formula; space group; functional; result
Tl2Co3ScF12; C2/m; r²SCAN+U; magnetic moment 0.18 μB per atom
KUCl₆; C2, no. 5; r²SCAN+U; "sizes of spin moments (with spin-orbit coupling, U) 1.02 μB; net spin moment (with spin-orbit coupling) 0.93 μB per formula unit"